| Formula | Space group | Theory | Remark | Surface energy [J/m²] |
|---|---|---|---|---|
| Th₃HfO₈(221) surface | Pm3̄m | r²SCAN | perhaps lowered by a distortion | 1.02 |
| LiCr₄N₅(0001) surface | R3̄m | r²SCAN | - | 1.04 |